{"formula": "I substituting for one Cu atom at a depth of 4.1 Å in Cu(111)", "xc": "rev-vdW-DF2", "height h of I above the top atoms of the bare surface [Å]": -4.06, "off-site displacement of I [Å]": 0.08, "minimum I–Cu interatomic distance [Å]": 2.63, "Bader charge on I [e]": -0.09, "maximum host-atom displacement [Å]": 0.25}
{"formula": "I in place of one Ni atom in the top plane of the ferromagnetic Ni(111) surface", "case": "structural relaxation displaces iodine from the site", "xc": "rev-vdW-DF2", "height h of I above the top atoms of the bare surface [Å]": 1.28, "off-site displacement of I [Å]": 1.28, "minimum I–Ni interatomic distance [Å]": 2.78, "Bader charge on I [e]": -0.14, "change in the slab's magnetic moment [μB]": -0.8, "maximum host-atom displacement [Å]": 0.02}